Computed values

rev-vdW-DF2 run on C2H4 on Si-terminated hexagonal MoSi2(10-11) (remark: this method missed its lab check) finished: binding energy to the surface (negative if bound) = -1.44 eV, formation energy relative to CH4(g) and H2(g) = 0.91 eV
HSE06-D3//r²SCAN+rVV10 run on CH4 on amorphous SiO2 (4.1 F per nm²), molecular adsorbate, areal density 0.69 nm⁻² (remark: not checked against measurements; one small patch, and a learned potential made the glass; the surface is metastable, as it has a lower form) finished: ΔE_ads (negative means binding) = -0.24 eV